Calculated properties

With the RPA on formation and cohesion (on r2SCAN's orbitals), we obtain for Ti2ZnN in Cmcm a cohesive energy in the random-phase approximation of 4.82 eV/atom.

With the RPA on formation and cohesion (on r2SCAN's orbitals), we obtain for LiCo2Ge in Fm-3m a cohesive energy in the random-phase approximation of 3.58 eV/atom.

With the RPA on formation and cohesion (on r2SCAN's orbitals), we obtain for α-MnAs a cohesive energy in the random-phase approximation of 3.01 eV/atom.

With the RPA on formation and cohesion (on r2SCAN's orbitals), we obtain for B1 InAs a cohesive energy in the random-phase approximation of 2.74 eV/atom. In experiments on InAs (F-43m), the cohesive energy is 145 kcal/mol (four-coordinate structure).

Calculations on C15 ZrCo2 with the RPA on formation and cohesion (on r2SCAN's orbitals) yield a cohesive energy in the random-phase approximation of 5.01 eV/atom.